Ta(NtBu)(NEt2)3 adsorbed on bare Ir(111) (not dissociated, surface concentration 0.63E14 cm-2) was studied in vdW-DF2 (remark: the same calculation in r2SCAN+rVV10 missed its lab check), where its E_ad (negative values indicate attraction to the surface) equals -0.63 eV. Within rev-vdW-DF2, Si(CH3)3(N(C(CH3)(NCH(CH3)2))(CH(CH3)2)) adsorbed on Cu(111) (remark: this method missed its lab check) is found to have an adsorption energy, with more negative values meaning stronger binding of -0.84 eV and a formation energy w.r.t. CH4(g) + NH3(g) + SiH4(g) + H2(g) of 6.41 eV. Within RPA@PBEsol//r2SCAN+rVV10, SiH4 adsorbed on fluorinated β-Ga2O3(010), with 2.9 terminal F and 8.7 bridging F per nm² (coverage 0.73 per nm², intact) (remark: not checked against measurements; the surface is metastable, as it has a lower form) is found to have an E_ad (negative values indicate attraction to the surface) of -0.44 eV. Within ωB97M-V//r2SCAN+rVV10, TiI4(ads) on β-Si3N4(0001), surface termination 6.0 NH2/nm² + 6.0 NH/nm² (not dissociated, surface concentration 0.67E14 cm-2) (remark: not checked against measurements; a bond of the surface opens) is found to have an E_ad (negative values indicate attraction to the surface) of -1.11 eV. Within RPBE-D3//r2SCAN+rVV10, ZnMe2 adsorbed on hydroxylated monoclinic ZrO2(-111), with 4.5 bridging OH per nm² (not dissociated, surface concentration 0.75E14 cm-2) (remark: not checked against measurements; a bond of the surface opens) is found to have an E_ad (negative values indicate attraction to the surface) of -0.79 eV. Within r2SCAN+rVV10//rev-vdW-DF2, CH3CCH adsorbed on Si-terminated hexagonal MoSi2(10-11) (remark: the same calculation in rev-vdW-DF2 missed its lab check) is found to have an adsorption energy, with more negative values meaning stronger binding of -2.85 eV and a formation energy w.r.t. CH4(g) + H2(g) of 2.46 eV. SiH(NMe2)3 adsorbed on hydroxylated monoclinic HfO2(-111), with 2.3 terminal OH, 2.3 bridging OH and 2.3 H2O per nm² (not dissociated, surface concentration 0.76E14 cm-2) was studied in ωB97M-V//r2SCAN+rVV10 (remark: not checked against measurements), where its E_ad (negative values indicate attraction to the surface) equals -0.99 eV. H2O2/Si(111):H, with each top-layer Si bonded to a single H (not dissociated, surface concentration 0.87E14 cm-2) was studied in RPBE-D3//r2SCAN+rVV10 (remark: not checked against measurements; at best metastable, as a reacted form is lower in r2SCAN+rVV10), where its E_ad (negative values indicate attraction to the surface) equals -0.13 eV. HfBr4/a-Si2N2O (surface groups per nm²: 1.7 NH2, 3.4 OH, 3.4 NH) (not dissociated, surface concentration 0.85E14 cm-2) was studied in rev-vdW-DF2//r2SCAN+rVV10 (remark: not checked against measurements; one small patch, and a learned potential made the glass; the surface is metastable, as it has a lower form), where its E_ad (negative values indicate attraction to the surface) equals -1.40 eV. Within r2SCAN+rVV10//rev-vdW-DF2, PH3 adsorbed on the Ru (0001) facet (remark: the same calculation in rev-vdW-DF2 missed its lab check; some starts fell apart, so it may be short-lived) is found to have an adsorption energy, with more negative values meaning stronger binding of -1.85 eV. NMe3 adsorbed on α-quartz SiO2(0001) with 9.7 geminal silanols per nm² (not dissociated, surface concentration 0.70E14 cm-2) was studied in RPBE-D3//r2SCAN+rVV10 (remark: the same calculation in r2SCAN+rVV10 missed its lab check), where its E_ad (negative values indicate attraction to the surface) equals -0.70 eV. SiF2 adsorbed on Mo(111) was studied in optB88-vdW//rev-vdW-DF2 (remark: the same calculation in rev-vdW-DF2 missed its lab check), where its adsorption energy, with more negative values meaning stronger binding equals -2.89 eV and its E_f [HF(g)/SiH4(g)/H2(g) reference] equals -4.08 eV. EtOH adsorbed on bare GaAs(110) (not dissociated, surface concentration 0.74E14 cm-2) was studied in r2SCAN+rVV10 (remark: this method missed its lab check), where its E_ad (negative values indicate attraction to the surface) equals -1.10 eV. the SiH2Cl2/HfSi(210) adsorption system (Si-terminated surface, crystal axes chosen so that b < c < a) was studied in optB88-vdW//rev-vdW-DF2 (remark: the same calculation in rev-vdW-DF2 missed its lab check), where its adsorption energy, with more negative values meaning stronger binding equals -1.70 eV and its E_f [HCl(g)/SiH4(g)/H2(g) reference] equals -3.35 eV. Within rev-vdW-DF2, atomic F adsorbed on Si-terminated NbSi2(10-12) (remark: this method missed its lab check) is found to have an adsorption energy, with more negative values meaning stronger binding of -5.16 eV and a formation energy w.r.t. HF(g) + H2(g) of -1.26 eV. Within ωB97M-V//r2SCAN+rVV10, WF6 adsorbed on the fluorinated α-Al2O3(0001) surface with a bridging F density of 15.3 nm⁻² (not dissociated, surface concentration 0.73E14 cm-2) (remark: not checked against measurements) is found to have an E_ad (negative values indicate attraction to the surface) of -0.27 eV. Within ωB97M-V//r2SCAN+rVV10, EtNH2 adsorbed on bare Ge(100), with buckled dimers (p(2×2)) (not dissociated, surface concentration 0.78E14 cm-2) (remark: the same calculation in r2SCAN+rVV10 missed its lab check) is found to have an E_ad (negative values indicate attraction to the surface) of -1.66 eV. HCHO on hydroxylated anatase TiO2(001) with 4.7 terminal OH per nm² (not dissociated, surface concentration 0.78E14 cm-2) was studied in HSE06-D3//r2SCAN+rVV10 (remark: not checked against measurements; the real surface's reconstruction is left out; at best metastable, as a reacted form is lower in r2SCAN+rVV10), where its E_ad (negative values indicate attraction to the surface) equals -0.55 eV. Within vdW-DF2, RuCpEt(CO)2 adsorbed on bare W(110) (not dissociated, surface concentration 0.88E14 cm-2) (remark: the same calculation in r2SCAN+rVV10 missed its lab check) is found to have an E_ad (negative values indicate attraction to the surface) of -1.74 eV. Within HSE06-D3//r2SCAN+rVV10, O3 adsorbed on GaN(0001), with OH on three in four of the top Ga atoms and H2O on the rest (coverage 0.95 per nm², intact) (remark: not checked against measurements; the slab has an unscreened polarization field; the surface is metastable, as it has a lower form) is found to have an E_ad (negative values indicate attraction to the surface) of -0.20 eV. Within HSE06-D3//r2SCAN+rVV10, aniline adsorbed on amorphous InGaZnO4 with 6.9 OH per nm² (not dissociated, surface concentration 0.86E14 cm-2) (remark: not checked against measurements; one small patch, and a learned potential made the glass; the surface is metastable, as it has a lower form) is found to have an E_ad (negative values indicate attraction to the surface) of -1.20 eV. Within rev-vdW-DF2//r2SCAN+rVV10, SiCl4 on fluorinated r-GeO2(110) with terminal and bridging F densities of 5.6 and 5.6 nm⁻² (not dissociated, surface concentration 0.93E14 cm-2) (remark: not checked against measurements; depends on the slab's thickness) is found to have an E_ad (negative values indicate attraction to the surface) of -0.31 eV. SiCl3F* on Si-terminated C54-TiSi2(111) was studied in optB88-vdW//rev-vdW-DF2 (remark: the same calculation in rev-vdW-DF2 missed its lab check), where its adsorption energy, with more negative values meaning stronger binding equals -0.48 eV and its formation energy w.r.t. HF(g) + SiH4(g) + HCl(g) + H2(g) equals -4.24 eV. adsorbed GeH4 on clean MgO(100) (not dissociated, surface concentration 0.71E14 cm-2) was studied in r2SCAN+rVV10 in VASP (remark: not checked against measurements), where its E_ad (negative values indicate attraction to the surface) equals -0.31 eV.